Computed values

Q: What does DFT (r2SCAN) give for the Ta2N (111) surface [#136]?
A: The work function is 4.3 eV.

Task: estimate the DFT (r2SCAN) result for the Pb3Hf5B (10-10) surface [#193].
Answer: work function 4.3 eV

Task: estimate the r2SCAN+rVV10 result for the ordered Hf0.5Ti1.5N (010) surface [#38].
Answer: work function 3.7 eV

Task: estimate the DFT (r2SCAN) result for the Zn3Pt2Gd (11-20) surface [#191].
Answer: work function 4.0 eV